ordered PtGa₀.₂₅Al₀.₇₅ (R3, No. 146) | r2SCAN meta-GGA | C15 0.3 GPa
Au1 Ni2 Si4 (R3̄m, No. 166) | r2SCAN meta-GGA | C11 265 GPa | C12 134 GPa | C13 75.5 GPa | C33 356 GPa | C44 35.2 GPa | C14 -3.1 GPa
tetragonal lead(II,IV) oxide | r2SCAN meta-GGA | average QTAIM charge of Pb 1.57 e | average QTAIM charge of O -1.18 e
Ac1 Cu1 La1 Se4 (P2₁/m, No. 11) | r2SCAN+rVV10 | EFG tensor eigenvalue V_zz for La 3.54 ×10²¹ V/m² | η of the EFG at La 0.70 | La NQCC (absolute value) 17.6 MHz | frequency of the uppermost La NQR line 3.58 MHz | EFG tensor eigenvalue V_zz for Cu 3.87 ×10²¹ V/m² | η of the EFG at Cu 0.80
F3 Fe1 Rb1 (Cmmm, No. 65) | r2SCAN+U shifted to the HSE06 gap | direct-transition absorption onset at α = 1 × 10⁴ cm⁻¹ 6.14 eV | calculated optical absorption onset relative to E_g 2.03 eV | direct-transition absorption onset at α = 10 × 10⁴ cm⁻¹ 6.21 eV | α_dir(589 nm) 0.00 per μm | ideal solar cell efficiency for a 0.5 μm thick absorber with direct absorption only 0.0 %
Ga1 Hf2 Zn2 (C2/m, No. 12) | r2SCAN meta-GGA | Hf 5d partial density of states at the Fermi level per eV per Hf atom 0.72 | Zn 3d partial density of states at the Fermi level per eV per Zn atom 0.018 | Ga 4s partial density of states at the Fermi level per eV per Ga atom 0.011 | Ga 4p partial density of states at the Fermi level per eV per Ga atom 0.14
Cd1 Ga1 N1 O1 (Pca2₁, No. 29) | r2SCAN meta-GGA | volume 13.4 Å^3/atom
As1 Ba2 Cd1 P1 (Cmc2₁, No. 36) | r2SCAN+rVV10 | distance to the convex hull 6 meV per atom | cohesive energy (E_coh) 3.60 eV/atom | ρ_calc 5.25 g/cm3